Ba2ZrGeO6 in Fm-3m; r²SCAN; electronic dielectric permittivity εel (r2SCAN meta-GGA): 4.47
KYTe2 in R-3m; r²SCAN; electronic dielectric permittivity εel (r2SCAN meta-GGA): 5.90
K2ClF in R-3m; r²SCAN; electronic dielectric permittivity εel (r2SCAN meta-GGA): 2.18
LiTeOF5 in C2/m; r²SCAN; electronic dielectric permittivity εel (r2SCAN meta-GGA): 2.25
aragonite-type SrCO3; r²SCAN; electronic dielectric permittivity εel (r2SCAN meta-GGA): 2.64
Be(BF4)F in P212121; r²SCAN; electronic dielectric permittivity εel (r2SCAN meta-GGA): 1.77
Cs2O2 in Immm; r²SCAN; electronic dielectric permittivity εel (r2SCAN meta-GGA): 2.97
LuAgMg3S5 in Cm; r²SCAN; electronic dielectric permittivity εel (r2SCAN meta-GGA): 5.89